DFT results

DFT-PBEsol run on NaLiSc2Te4 (sodium lithium scandium telluride) [I-4] finished: elastic Debye temperature = 101.7 K
PET-OMAD-S (machine-learned potential) run on In4NP2As [Pmm2] finished: elastic Debye temperature = 277.3 K
MACE-MPA-0 (machine-learned potential) run on InCu2Ga3O6 (indium copper gallium oxide) [C2/m] finished: elastic Debye temperature = 413.7 K
PET-OMat-S (machine-learned potential) run on GaAl3N3P [Amm2] finished: elastic Debye temperature = 655.3 K